DFT results

compound & space group & case & method & result \\
\hline
GaAlN2 & Cm & - & DFT-PBE & lattice constant a 11.65 Å; lattice constant b 3.173 Å; lattice constant c 5.490 Å; density 4.626 g/cm³; mean distance to the nearest neighbour 1.918 Å; β of the conventional cell 118.1 ° \\
In3AlAs4 & R3m & -2.4% biaxial strain in the (0001) plane & DFT-PBEsol & lattice constant a 4.132 Å; lattice constant c 42.11 Å; density 5.369 g/cm³; mean distance to the nearest neighbour 2.539 Å; shortest distance from In to its first shell of neighbours 2.581 Å; longest distance from In to its first shell of neighbours 2.638 Å \\